* Hf4Zn2Ga5 (P2/m): SevenNet-l3i5 (machine-learned potential) volume 17.8 Å³/atom